First-principles data

[r²SCAN] Ga2SSi [I-42d]: bulk modulus B = 68 GPa
[GGA-PBEsol] As2Ga3In4Sb5 [P1], neutral antisite indium on the arsenic sublattice (next to 4 Ga and 2 In), 28-atom supercell, referenced to the pure elements: E_f = 0.14 eV
[GGA-PBEsol] juangodoyite C2CuNa2O6, silver-for-sodium substitution, on 1 of 8 sublattice sites: substitutional energy = 3.45 eV
[HSE] (110) AlAuTa2 surface [P4/mmm], 8.1 Å slab: calculated band gap = 0.00 eV